First-principles data

crystal  system  method  remark  quadrupole coupling C_Q of ⁶⁷Zn [MHz]  field-gradient asymmetry η
am-InGaZnO₄  Zn atom (bonded to 4 O; 3.32 Å from the defect) at an O vacancy (charge +2; the missing O was bonded to 2 In, 1 Ga and 1 Zn; nearest metals In at 2.3 Å, Zn at 2.4 Å, In at 2.5 Å, Ga at 2.8 Å and Zn at 3.3 Å)  r²SCAN  such values missed their lab check; a learned potential made the glass; the sign means little, as η is near 1  -21.9  0.92